First-principles data

Pb6Sb2O13 (space group Imm2)
functional: r2SCAN shifted to the HSE06 gap
RI (long-wavelength limit): 2.27
clamped-ion dielectric permittivity ε(∞): 5.16
589 nm refractive index: 2.39
birefringence in the long-wavelength limit: 0.017
Δn(589 nm): 0.022
direct-transition absorption onset at α = 1 × 10⁴ cm⁻¹: 2.79 eV

PaCsI6 (space group R-3m)
functional: r2SCAN+rVV10 shifted to the HSE06 gap
RI (long-wavelength limit): 2.09
clamped-ion dielectric permittivity ε(∞): 4.35
589 nm refractive index: 2.26
birefringence in the long-wavelength limit: 0.008
Δn(589 nm): 0.015
direct-transition absorption onset at α = 1 × 10⁴ cm⁻¹: 2.41 eV

Na3LuBr6 (space group P-31c)
functional: r2SCAN+rVV10 shifted to the HSE06 gap
RI (long-wavelength limit): 1.76
clamped-ion dielectric permittivity ε(∞): 3.08
589 nm refractive index: 1.79
birefringence in the long-wavelength limit: 0.011
Δn(589 nm): 0.012
Abbe no.: 32

AlBa2SbO6 (space group Fm-3m)
functional: r2SCAN shifted to the HSE06 gap
RI (long-wavelength limit): 1.97
clamped-ion dielectric permittivity ε(∞): 3.89
589 nm refractive index: 2.01
Abbe no.: 35
direct-transition absorption onset at α = 1 × 10⁴ cm⁻¹: 3.63 eV
calculated absorption onset relative to the band gap: 0.36 eV